Calculated properties

formula, system, theory, remark, formation energy from 0.75 MgO (rock salt) + 0.25 BeO (wurtzite) [meV per formula unit]
rock-salt MgO with 4 Be for Mg in 16 formula units, "one quasi-random cell, stress-free", PBEsol, not checked against measurements, 286.5
(001) MgO/BeO superlattice in the rock-salt structure, "3 and 1 cation planes in turn, stress-free", r2SCAN+rVV10, not checked against measurements, 300.2